Calculated properties

HSE run on LiAg3HfS4 in P-43m finished: theoretical min. direct gap = 2.89 eV, theoretical band gap with SOC = 2.43 eV, theoretical direct band gap with SOC = 2.81 eV
r²SCAN run on CmCu2P2 in P-3m1 finished: mean Bader volume per curium atom = 18.9 Å³, mean Bader atomic volume of copper = 13.0 Å³, mean Bader atomic volume of phosphorus = 20.5 Å³
r²SCAN+rVV10 run on CeAgCl6 in C2/m finished: DOS effective mass m_d* of the conduction band = 7.1 mₑ, effective conduction band density of states (300 K) = 4.7e+20 cm⁻³, energy offset of the next same-spin conduction band = 0.55 eV, hole effective mass m_p* = 3.9 mₑ, valence band DOS mass = 4.4 mₑ, 300 K effective density of valence-band states N_V = 2.3e+20 cm⁻³
r²SCAN run on NaYbAsS4 in Ama2 finished: formation enthalpy = -1.08 eV per atom
r²SCAN run on Ag2GaSn in P4/mmm finished: ε″ (interband, 0.5 eV) = 79, ε″ (interband, 0.75 eV) = 20, ε″ (interband, 1 eV) = 11, ε″ (interband, 1.25 eV) = 9.2, ε″ (interband, 1.5 eV) = 12, ε″ (interband, 2 eV) = 15
HSE run on BaZnTiF7 in P21/c finished: max. abs. magnetic moment per Ti atom (within atomic spheres) = 0.69 μB
r²SCAN+rVV10 run on BaSbTe3 in P212121 finished: theoretical min. direct gap = 0.63 eV, theoretical band gap with SOC = 0.39 eV
r²SCAN run on V3WMo3 in P21/m finished: stiffness coefficient c46 = -15.7 GPa
r²SCAN run on Sr2CaAu4Ga3 in P-4m2 finished: mean Bader atomic volume of strontium = 19.9 Å³, mean Bader atomic volume of calcium = 14.0 Å³, mean Bader atomic volume of gold = 29.9 Å³, mean Bader atomic volume of gallium = 19.5 Å³
r²SCAN run on YAu2Zn6 in P4/mmm finished: unscreened plasma frequency = 6.86 eV, Fermi velocity v_F (rms) = 9.41 ×10⁵ m/s, ρλ = 10.6 ×10⁻¹⁶ Ω m², lowest Drude plasma frequency = 6.21 eV, maximum plasma frequency = 7.17 eV, resistivity scaling figure of merit ρλ for the best axis = 9.62 ×10⁻¹⁶ Ω m²
r²SCAN+rVV10 run on C30H28N2O14Zn3 in P-1 finished: E above hull = 156 meV per atom, E_coh = 5.03 eV per atom, density ρ = 1.82 g cm⁻³
r²SCAN run on La3Ni2Ru2P4 in P-3m1 finished: mean Bader atomic volume of lanthanum = 21.0 Å³, mean Bader atomic volume of nickel = 15.1 Å³, mean Bader atomic volume of ruthenium = 18.1 Å³, mean Bader atomic volume of phosphorus = 19.5 Å³
r²SCAN run on AgZn3Al4 in C2/m finished: average volume per atom = 15.6 A^3/atom
r²SCAN run on LaRhBi in P-62m finished: average partial charge on lanthanum by Bader partitioning = 1.43 e, average partial charge on rhodium by Bader partitioning = -1.04 e, average partial charge on bismuth by Bader partitioning = -0.39 e
r²SCAN+rVV10 run on Y4SnBi2 in I-42d finished: net magnetization = 0.11 T, electron spin polarisation at ε_F = 96 %
r²SCAN run on LiNbO2F2 in P21/c finished: E above hull = 9 meV per atom, E_coh = 5.69 eV per atom, density ρ = 4.16 g cm⁻³
r²SCAN run on YSc4As5 in Immm finished: modulus of elasticity in shear = 59.3 GPa, Young's modulus = 146 GPa, Poisson ratio (ν) = 0.23, density ρ = 4.99 g cm⁻³, inverse volume compressibility = 88.8 GPa, universal anisotropy index (5G_V/G_R + K_V/K_R − 6) = 0.37
r²SCAN run on HfTi2Ta in P4/mmm (remark: With all its spins parallel, the crystal lies 83 meV per spin above this order in r2SCAN, which is far less than in the model. So its spins don't follow the model, and none of these values can be relied on) finished: mean Ti spin magnetic moment including the spin polarization it induces = 1.94 μB
r²SCAN run on BaPd5 in P6/mmm finished: ε″ (interband, 0.5 eV) = 35, ε″ (interband, 0.75 eV) = 32, ε″ (interband, 1 eV) = 28, ε″ (interband, 1.25 eV) = 31, ε″ (interband, 1.5 eV) = 30, ε″ (interband, 2 eV) = 16
r²SCAN run on Cs2PbGeO4 in Pmmn finished: mean Bader atomic volume of cesium = 34.0 Å³, mean Bader atomic volume of lead = 26.3 Å³, mean Bader atomic volume of germanium = 8.3 Å³, mean Bader atomic volume of oxygen = 17.2 Å³
HSE run on UHCl2 in P63/mmc finished: theoretical min. direct gap = 2.70 eV
r²SCAN+U run on Na2MnGeCl6 in R3 finished: magnetic moment = 0.00 μ_B/atom
r²SCAN run on BaCaAuSi3 in Fmmm finished: Fermi-level density of states g(E_F) in the presence of SOC = 0.19 per eV per atom
r²SCAN run on Ba2Ag5Zn3 in P-4m2 finished: main component V_zz of the EFG tensor at Ba = 1.87 ×10²¹ V/m², η_Q(Ba) = 0.53, magnitude of C_Q(Ba) = 10.6 MHz, highest-frequency Ba NQR line = 5.57 MHz